Relaxed structures from a DFT study of PH3 adsorbed on bare Ag(111)

They can include metastable forms and reference structures, such as a clean host or a free molecule. Learned potentials proposed many of the starting structures, and made any amorphous part.

A slab (Ag64H3P), relaxed in r2SCAN+rVV10 with the first 32 atoms held:
68
Lattice="11.5303 0 0 -5.7651 9.9855 0 0 0 24" pbc="T T F"
Ag 0 1.664 5
Ag 2.883 1.664 5
Ag 5.765 1.664 5
Ag 8.648 1.664 5
Ag -1.441 4.161 5
Ag 1.441 4.161 5
Ag 4.324 4.161 5
Ag 7.206 4.161 5
Ag -2.883 6.657 5
Ag 0 6.657 5
Ag 2.883 6.657 5
Ag 5.765 6.657 5
Ag -4.324 9.153 5
Ag -1.441 9.153 5
Ag 1.441 9.153 5
Ag 4.324 9.153 5
Ag 1.441 0.832 7.354
Ag 4.324 0.832 7.354
Ag 7.206 0.832 7.354
Ag 10.089 0.832 7.354
Ag 0 3.329 7.354
Ag 2.883 3.329 7.354
Ag 5.765 3.329 7.354
Ag 8.648 3.329 7.354
Ag -1.441 5.825 7.354
Ag 1.441 5.825 7.354
Ag 4.324 5.825 7.354
Ag 7.206 5.825 7.354
Ag -2.883 8.321 7.354
Ag 0 8.321 7.354
Ag 2.883 8.321 7.354
Ag 5.765 8.321 7.354
Ag 2.858 0.014 9.688
Ag 5.743 0.017 9.684
Ag 8.621 0.015 9.69
Ag 11.501 0.015 9.682
Ag 1.416 2.51 9.69
Ag 4.299 2.511 9.692
Ag 7.181 2.507 9.683
Ag 10.062 2.508 9.682
Ag -0.026 5.008 9.687
Ag 2.857 5.008 9.69
Ag 5.741 5.007 9.688
Ag 8.62 5.02 9.708
Ag -1.479 7.499 9.708
Ag 1.418 7.507 9.682
Ag 4.296 7.506 9.682
Ag 7.193 7.497 9.708
Ag -0.03 1.68 12.036
Ag 2.853 1.685 12.037
Ag 5.737 1.681 12.04
Ag 8.619 1.678 12.035
Ag -1.458 4.154 12.014
Ag 1.417 4.175 12.034
Ag 4.291 4.175 12.037
Ag 7.165 4.157 12.016
Ag -0.003 6.675 12.014
Ag 2.854 6.675 12.036
Ag 5.711 6.671 12.015
Ag -4.363 9.193 12.014
Ag -1.459 9.191 12.017
Ag 1.415 9.171 12.035
Ag 4.292 9.171 12.031
Ag -2.91 6.673 12.092
P -2.908 6.665 14.582
H 7.578 6.028 15.29
H -1.834 6.071 15.283
H -2.929 7.885 15.295

A slab (Ag64H3P), relaxed in r2SCAN+rVV10 with the first 32 atoms held:
68
Lattice="11.5303 0 0 -5.7651 9.9855 0 0 0 24" pbc="T T F"
Ag 0 1.664 5
Ag 2.883 1.664 5
Ag 5.765 1.664 5
Ag 8.648 1.664 5
Ag -1.441 4.161 5
Ag 1.441 4.161 5
Ag 4.324 4.161 5
Ag 7.206 4.161 5
Ag -2.883 6.657 5
Ag 0 6.657 5
Ag 2.883 6.657 5
Ag 5.765 6.657 5
Ag -4.324 9.153 5
Ag -1.441 9.153 5
Ag 1.441 9.153 5
Ag 4.324 9.153 5
Ag 1.441 0.832 7.354
Ag 4.324 0.832 7.354
Ag 7.206 0.832 7.354
Ag 10.089 0.832 7.354
Ag 0 3.329 7.354
Ag 2.883 3.329 7.354
Ag 5.765 3.329 7.354
Ag 8.648 3.329 7.354
Ag -1.441 5.825 7.354
Ag 1.441 5.825 7.354
Ag 4.324 5.825 7.354
Ag 7.206 5.825 7.354
Ag -2.883 8.321 7.354
Ag 0 8.321 7.354
Ag 2.883 8.321 7.354
Ag 5.765 8.321 7.354
Ag 2.854 0.016 9.682
Ag 5.74 0.014 9.688
Ag 8.626 0.017 9.683
Ag 11.504 0.016 9.69
Ag 1.414 2.508 9.682
Ag 4.298 2.511 9.69
Ag 7.181 2.511 9.692
Ag 10.063 2.507 9.683
Ag -0.028 5.021 9.709
Ag 2.857 5.008 9.686
Ag 5.74 5.008 9.69
Ag 8.623 5.007 9.688
Ag -1.455 7.497 9.708
Ag 1.404 7.499 9.708
Ag 4.3 7.507 9.682
Ag 7.179 7.506 9.682
Ag -0.029 1.678 12.035
Ag 2.853 1.681 12.036
Ag 5.736 1.686 12.037
Ag 8.619 1.681 12.04
Ag -1.483 4.157 12.017
Ag 1.425 4.155 12.014
Ag 4.299 4.175 12.034
Ag 7.174 4.176 12.037
Ag -2.936 6.671 12.015
Ag 2.88 6.675 12.014
Ag 5.736 6.675 12.037
Ag -4.355 9.172 12.03
Ag -1.48 9.194 12.014
Ag 1.424 9.192 12.016
Ag 4.298 9.172 12.035
Ag -0.027 6.673 12.091
P -0.017 6.678 14.581
H -1.058 6.043 15.295
H 1.06 6.092 15.282
H -0.04 7.902 15.287

A slab (Ag64H3P), relaxed in rev-vdW-DF2 with the first 32 atoms held:
68
Lattice="11.6167 0 0 -5.8084 10.0604 0 0 0 24.18" pbc="T T F"
Ag 0 1.676 5.037
Ag 2.905 1.676 5.037
Ag 5.808 1.676 5.037
Ag 8.713 1.676 5.037
Ag -1.452 4.192 5.037
Ag 1.452 4.192 5.037
Ag 4.356 4.192 5.037
Ag 7.26 4.192 5.037
Ag -2.905 6.707 5.037
Ag 0 6.707 5.037
Ag 2.905 6.707 5.037
Ag 5.808 6.707 5.037
Ag -4.356 9.222 5.037
Ag -1.452 9.222 5.037
Ag 1.452 9.222 5.037
Ag 4.356 9.222 5.037
Ag 1.452 0.838 7.409
Ag 4.356 0.838 7.409
Ag 7.26 0.838 7.409
Ag 10.165 0.838 7.409
Ag 0 3.354 7.409
Ag 2.905 3.354 7.409
Ag 5.808 3.354 7.409
Ag 8.713 3.354 7.409
Ag -1.452 5.869 7.409
Ag 1.452 5.869 7.409
Ag 4.356 5.869 7.409
Ag 7.26 5.869 7.409
Ag -2.905 8.383 7.409
Ag 0 8.383 7.409
Ag 2.905 8.383 7.409
Ag 5.808 8.383 7.409
Ag 2.879 0.014 9.76
Ag 5.786 0.017 9.756
Ag 8.686 0.015 9.763
Ag 11.588 0.015 9.755
Ag 1.426 2.529 9.763
Ag 4.331 2.53 9.765
Ag 7.235 2.526 9.756
Ag 10.138 2.527 9.754
Ag -0.026 5.045 9.759
Ag 2.879 5.046 9.763
Ag 5.784 5.045 9.761
Ag 8.685 5.058 9.781
Ag -1.49 7.555 9.781
Ag 1.428 7.563 9.754
Ag 4.328 7.563 9.755
Ag 7.247 7.553 9.781
Ag -0.03 1.693 12.127
Ag 2.875 1.698 12.128
Ag 5.78 1.693 12.13
Ag 8.684 1.69 12.125
Ag -1.469 4.185 12.104
Ag 1.427 4.206 12.124
Ag 4.323 4.207 12.128
Ag 7.219 4.188 12.106
Ag -0.003 6.725 12.104
Ag 2.875 6.725 12.127
Ag 5.754 6.721 12.105
Ag 1.426 9.24 12.126
Ag 4.325 9.24 12.121
Ag -4.395 9.262 12.104
Ag -1.47 9.26 12.107
Ag -2.932 6.723 12.182
P -2.929 6.715 14.692
H -1.847 6.117 15.398
H 7.635 6.073 15.405
H -2.951 7.944 15.409

A slab (Ag64H3P), relaxed in vdW-DF2 with the first 32 atoms held:
68
Lattice="12.2405 0 0 -6.1203 10.6006 0 0 0 25.4784" pbc="T T F"
Ag 0 1.767 5.308
Ag 3.061 1.767 5.308
Ag 6.12 1.767 5.308
Ag 9.181 1.767 5.308
Ag -1.53 4.417 5.308
Ag 1.53 4.417 5.308
Ag 4.59 4.417 5.308
Ag 7.65 4.417 5.308
Ag -3.061 7.067 5.308
Ag 0 7.067 5.308
Ag 3.061 7.067 5.308
Ag 6.12 7.067 5.308
Ag -4.59 9.717 5.308
Ag -1.53 9.717 5.308
Ag 1.53 9.717 5.308
Ag 4.59 9.717 5.308
Ag 1.53 0.883 7.807
Ag 4.59 0.883 7.807
Ag 7.65 0.883 7.807
Ag 10.71 0.883 7.807
Ag 0 3.534 7.807
Ag 3.061 3.534 7.807
Ag 6.12 3.534 7.807
Ag 9.181 3.534 7.807
Ag -1.53 6.184 7.807
Ag 1.53 6.184 7.807
Ag 4.59 6.184 7.807
Ag 7.65 6.184 7.807
Ag -3.061 8.834 7.807
Ag 0 8.834 7.807
Ag 3.061 8.834 7.807
Ag 6.12 8.834 7.807
Ag 3.051 0.008 10.282
Ag 6.117 0.007 10.279
Ag 9.17 0.006 10.293
Ag 12.225 0.007 10.277
Ag 7.642 2.65 10.279
Ag 1.52 2.656 10.291
Ag 4.58 2.656 10.292
Ag 10.699 2.651 10.276
Ag -3.071 5.322 10.322
Ag -0.007 5.304 10.281
Ag 3.05 5.306 10.291
Ag 6.109 5.304 10.282
Ag -4.586 7.948 10.319
Ag -1.554 7.949 10.322
Ag 1.524 7.96 10.277
Ag 4.577 7.96 10.277
Ag -0.007 1.769 12.805
Ag 3.052 1.777 12.805
Ag 6.115 1.77 12.8
Ag 9.176 1.766 12.804
Ag -1.517 4.39 12.767
Ag 1.528 4.418 12.805
Ag 4.577 4.419 12.805
Ag 7.627 4.394 12.773
Ag 0.029 7.07 12.768
Ag 3.054 7.072 12.805
Ag 6.079 7.068 12.768
Ag -1.522 9.749 12.772
Ag 1.529 9.722 12.804
Ag 4.581 9.723 12.802
Ag -4.611 9.753 12.768
Ag -3.065 7.07 12.869
P -3.065 7.068 15.639
H -2.053 6.38 16.355
H 8.076 6.533 16.358
H -2.976 8.286 16.36

A slab (Ag64H3P), relaxed in RPBE with the first 32 atoms held:
68
Lattice="11.9096 0 0 -5.9548 10.314 0 0 0 24.7896" pbc="T T F"
Ag 0 1.719 5.165
Ag 2.978 1.719 5.165
Ag 5.955 1.719 5.165
Ag 8.932 1.719 5.165
Ag -1.488 4.298 5.165
Ag 1.488 4.298 5.165
Ag 4.466 4.298 5.165
Ag 7.443 4.298 5.165
Ag -2.978 6.876 5.165
Ag 0 6.876 5.165
Ag 2.978 6.876 5.165
Ag 5.955 6.876 5.165
Ag -4.466 9.454 5.165
Ag -1.488 9.454 5.165
Ag 1.488 9.454 5.165
Ag 4.466 9.454 5.165
Ag 1.488 0.859 7.596
Ag 4.466 0.859 7.596
Ag 7.443 0.859 7.596
Ag 10.421 0.859 7.596
Ag 0 3.439 7.596
Ag 2.978 3.439 7.596
Ag 5.955 3.439 7.596
Ag 8.932 3.439 7.596
Ag -1.488 6.017 7.596
Ag 1.488 6.017 7.596
Ag 4.466 6.017 7.596
Ag 7.443 6.017 7.596
Ag -2.978 8.595 7.596
Ag 0 8.595 7.596
Ag 2.978 8.595 7.596
Ag 5.955 8.595 7.596
Ag 2.953 0.016 9.997
Ag 5.934 0.016 9.993
Ag 8.906 0.015 10.001
Ag 11.881 0.015 9.992
Ag 1.463 2.593 10.001
Ag 4.441 2.593 10.003
Ag 7.42 2.589 9.993
Ag 10.394 2.59 9.992
Ag -0.024 5.171 9.996
Ag 2.952 5.172 10.001
Ag 5.929 5.17 9.997
Ag 8.905 5.191 10.033
Ag -1.532 7.742 10.033
Ag 7.435 7.741 10.032
Ag 1.465 7.753 9.992
Ag 4.439 7.753 9.992
Ag -0.029 1.734 12.422
Ag 2.949 1.741 12.424
Ag 5.928 1.735 12.424
Ag 8.905 1.731 12.421
Ag -1.502 4.289 12.395
Ag 1.466 4.311 12.421
Ag 4.433 4.311 12.424
Ag 7.401 4.292 12.4
Ag 0.001 6.892 12.397
Ag 2.95 6.894 12.422
Ag 5.898 6.889 12.396
Ag -4.505 9.497 12.397
Ag -1.505 9.494 12.398
Ag 1.464 9.472 12.421
Ag 4.435 9.473 12.417
Ag -3.005 6.892 12.54
P -3.003 6.891 15.168
H -2.039 6.131 15.893
H 7.772 6.434 15.901
H -2.825 8.101 15.902
